First-principles data

## N vacancy near the interface, SiO2 on Si3N4, 4.6 Å into the amorphous Si3N4 from interface 1, at a site bonded to 3 Si
TASK results
remark: one site in one model; the same calculation in HSE06 missed its lab check
Fermi level above the amorphous Si3N4 VBM at which charge states 0 and -1 have equal formation energy: 3.17 eV
Fermi level above the amorphous Si3N4 VBM at which charge states -1 and -2 have equal formation energy: 3.06 eV